DFT results

crystal, system, functional, remark, result
an extra C atom in amorphous Ta4N, "in one cell, at the highest saddle of the easiest endless path, with nearby atoms Ta 2.03, Ta 2.04, Ta 2.25, Ta 2.26, Ta 2.28 Å away, without zero-point energy", PBEsol on rescaled r2SCAN geometries, "not checked against measurements; the glass itself settled at a site, which makes this unsure; for H in metallic glasses such barriers are mostly above the measured ones; a learned potential made the glass", diffusion activation energy ED 2.38 eV
bare Mo(110) slab, "surface Mo atom (bonded to 10 Mo, and to 2 C and Mg of the adsorbate; 0.1 Å above the adsorbate-free surface's top heavy atom; one of 2 alike) beside intact adsorbed MgCp2, coverage = 0.89/nm2", PBEsol ΔSCF on r2SCAN+rVV10 geometries, "its lab check passed, but had no case like this; partly dissociated, with a bond stretched by over 18%", "EB(Mo 3d5/2) (EF = 0, calibrated to one experimental line) 227.80 eV; EB(Mo 3d5/2) − EB(substrate Mo 3d5/2) -0.10 eV"
amorphous indium-gallium oxide (2:1 In:Ga), "O atom (bonded to 2 In and 1 Ga; 2.87 Å from the defect) (the higher in coupling of 2 such) at interstitial H (charge -1; as H on metal; nearest metals Ga at 1.6 Å, In at 2.1 Å, In at 2.6 Å, In at 3.2 Å and In at 3.5 Å)", DFT (r2SCAN), such values missed their lab check; a learned potential made the glass; usually not the lowest form at this charge, NQCC C_Q for ¹⁷O 5.24 MHz; EFG asymmetry parameter η 0.77
amorphous indium-gallium oxide (1:5 In:Ga), "O atom (neighbours Ga at 1.86 Å (which has 5 O), Ga at 1.89 Å (5 O), In at 2.11 Å (6 O)), defect-free quenched configuration #4, spectral broadening 1 eV, measured ZnO peak used as the energy calibration standard", LAK with a full core hole on r2SCAN geometries, such values missed their lab check; a learned potential made the glass, O K-edge absorption threshold (taken at a cross-section of 0.25 Mb) 532.27 eV; O K-edge XAS centroid (528–548 eV) 539.26 eV; oxygen K-edge absorption peak energy (1st of 2 peaks) 534.5 eV; O K-edge XAS peak position (peak 2 of 2) 540.6 eV
InAlP2 (P-4m2) with Mg on 3.12% of the In sites (3.4×10²⁰ cm⁻³), "ordered alloy, periodic array of neutral dopants, at the undoped r2SCAN lattice, no spin-orbit coupling", TASK on r2SCAN geometries, not checked against measurements, "ratio of doped to pristine band group velocity at the Fermi level, with supercell folding corrected for 0.96; spectral weight of the unfolded band at the Fermi surface 91 %; Mg-projected weight of the band at EF 0.4 %; replaced-atom character of the undoped band at the Fermi surface 0.5 %"
amorphous Ga-Zn oxide (Ga:Zn = 1:1), "Zn atom (bonded to 4 O at 1.85 to 2.03 Å), defect-free, quenched sample 7", DFT (r2SCAN), such values missed their lab check; a learned potential made the glass, ⁶⁷Zn NMR quadrupolar coupling parameter C_Q -23.6 MHz; EFG asymmetry parameter η 0.77
bare monoclinic HfO2(-111), "one impact of a neutral 25 eV Ar atom, incident at 55° from the normal, on a line that passes 1.80 Å from Hf 1.2 Å below the top and 1.58 Å from O 0.4 Å below the top, slab at 0 K, depths below the host's highest atom, negative above it", r2SCAN molecular dynamics, "one trajectory, not a mean", Ek(projectile) at t = 1.2 fs 25.03 eV; Ek(projectile) at t = 7.1 fs 25.04 eV; Ek(projectile) at t = 13 fs 25.04 eV; Ek(projectile) at t = 18.9 fs 25.04 eV; Ek(projectile) at t = 24.8 fs 24.81 eV; Ek(projectile) at t = 30.8 fs 23.43 eV
polar o-phase (Pca21) Hf0.5Zr0.5O2 containing uncompensated O vacancies at a site concentration of 1.56%, "(111) film, +2% biaxial strain, Hf16Zr16O63 SQS cell, homogeneous polarization switching via the tetragonal phase", DFT (LDA), the same calculation in r2SCAN+rVV10 missed its lab check; real films switch at far lower fields, "intrinsic coercive field from the maximum slope of the switching path, forward 12.5 MV/cm; intrinsic coercive field from max. dE/dP along the path, backward switching 10.5 MV/cm"